Computed values

Within r2SCAN, LaPdIn2 (Cmcm) is found to have a La-site V_zz of 8.54 ×10²¹ V/m², a La quadrupolar asymmetry parameter η_Q of 0.18, a size of the La NMR quadrupolar coupling C_Q of 42.6 MHz, a max. NQR freq. (La) of 9.09 MHz, an In-site V_zz of 8.01 ×10²¹ V/m² and an In quadrupolar asymmetry parameter η_Q of 0.18. Fe2Pd5Pt2 (C2/m) was studied in r2SCAN, where its size of the spin moment per iron atom with spin-orbit interaction included equals 3.48 μ_B, its size of the spin moment per palladium atom with spin-orbit interaction included equals 0.29 μ_B, its size of the spin moment per platinum atom with spin-orbit interaction included equals 0.35 μ_B and its total spin magnetic moment with spin-orbit coupling equals 8.78 μB per formula unit. TaMo2 (P-3m1) was studied in r2SCAN, where its average Bader charge of Ta equals 0.59 e and its average Bader charge of Mo equals -0.29 e. Within r2SCAN, Sr3Mg3Sn8 (Immm) is found to have a computed band-gap energy (incl. SOC) of 0.00 eV. Y6Cu5Ga (Cmmm) was studied in r2SCAN, where its 4p orbital population per Ga atom (occupied states) equals 2.6 and its occupied Ga 4p band center relative to the Fermi level equals -1.95 eV. Within r2SCAN, La4RhIr2 (C2/m) is found to have a formation enthalpy of -0.75 eV atom⁻¹. Within r2SCAN, Sc4Pd2Zn (R-3m) is found to have an average Bader charge of Sc of 1.48 e, an average Bader charge of Pd of -2.43 e and an average Bader charge of Zn of -1.06 e. AgGa5 (Cmmm) was studied in r2SCAN, where its perceptual lightness L* equals 95, its colour parameter a* equals 0.00, its CIELAB yellow-blue coordinate b* equals 0.00 and its CIELAB chroma C* equals 0.00.